Calculated properties

Pd13Ag3 (Amm2), neutral Pd vacancy (site 4 of 7), 32-atom cell by TM => density of states within about 0.4 eV of the Fermi level 1.330 states/eV per atom